At the DFT-PBEsol level, a neutral Si vacancy (site 3 of 5) in GeSi2 (P-4m2) (48-atom cell, Si-rich) shows a defect formation energy of 2.82 eV. At the DFT-PBEsol level, a neutral O interstitial (O_{i}) in TiNiAl2 (P3m1) (36-atom cell, chemical potentials of the pure elements) shows a defect formation energy of -3.16 eV. At the DFT-HSE06 level, a neutral S vacancy defect (v_{S}) (site 1 of 2) in SnSTe (R3m) (24-atom cell, chemical potentials of the pure elements) (remark: doubtful: it includes the strain energy of another functional's geometry) shows a defect formation energy of 1.12 eV. According to DFT-PBEsol, a neutral H interstitial (H_{i}) in Mg2Ru2P (C2/m) (30-atom cell, chemical potentials of the pure elements) has a defect formation energy of 0.27 eV. According to DFT-r2SCAN, a neutral Sb-on-In antisite in InGa3N2Sb2 (R3m) (32-atom cell, from the pure elements) has a defect formation energy of 1.46 eV. At the DFT-HSE06 level, a neutral Ga antisite on the Al site (Ga_{Al}) (next to 4 Al and 8 Cu) in Cu7GaAl4 (P-1) (24-atom cell, chemical potentials of the pure elements) (remark: doubtful: it includes the strain energy of another functional's geometry) shows a defect formation energy of 0.23 eV. At the r2SCAN+rVV10 level, a neutral Sn antisite on the Pb site (Sn_{Pb}) (site 5 of 5) in Pb5SnS5Te (P3m1) (36-atom cell, chemical potentials of the pure elements) shows a defect formation energy of 0.39 eV. According to rVV10, a neutral Al self-interstitial (Al_{i}) in CoPt2Al4 (R-3m) (28-atom cell, chemical potentials of the pure elements) (remark: doubtful: it includes the strain energy of another functional's geometry) has a defect formation energy of 1.99 eV. According to DFT-r2SCAN, a neutral La vacancy defect (v_{La}) in La3IrIn3Sn2 (P31m) (27-atom cell, chemical potentials of the pure elements) has a defect formation energy of 3.18 eV. At the optPBE-vdW level, a neutral Al vacancy (site 2 of 2) in Sc12GaAl3 (P4/mmm) (32-atom cell, from the pure elements) (remark: doubtful: it includes the strain energy of another functional's geometry) shows a defect formation energy of 3.52 eV. At the DFT-PBEsol level, a neutral Ni vacancy defect (v_{Ni}) (4-fold site) in HfZrTiPdNi3As4 (P1) (33-atom cell, chemical potentials of the pure elements) shows a defect formation energy of 1.30 eV. At the SevenNet-l3i5 (machine-learned potential) level, a neutral Hf vacancy defect (v_{Hf}) in HfCuAl2 (P4/mmm) (32-atom cell, chemical potentials of the pure elements) shows a defect formation energy of 2.02 eV. According to DFT-r2SCAN, a neutral Te vacancy defect (v_{Te}) (site 2 of 3) in Zn8S5Te3 (Cm) (32-atom cell, chemical potentials of the pure elements) has a defect formation energy of 2.71 eV. At the DFT-HSE06 level, a neutral Bi self-interstitial (Bi_{i}) in LaSnBi2 (P4/mmm) (32-atom cell, chemical potentials of the pure elements) (remark: doubtful: it includes the strain energy of another functional's geometry) shows a defect formation energy of 1.39 eV. At the DFT (LDA) level, a neutral Fr vacancy defect (v_{Fr}) in Fr2PtTe2 (Immm) (35-atom cell, chemical potentials of the pure elements) (remark: doubtful: it includes the strain energy of another functional's geometry) shows a defect formation energy of 2.03 eV. According to MACE-MPA-0 (machine-learned potential), a neutral Y vacancy (14-fold site) in Y3Sb (P1) (32-atom cell, Y-rich) has a defect formation energy of 1.81 eV.